Calculated properties

| crystal | symmetry | theory | hole effective mass at 23° from [101] [m0] | effective hole mass parallel to b [m0] |
|---|---|---|---|---|
| AgScP2O7 | C2 | r²SCAN | 1.8 | 3.2 |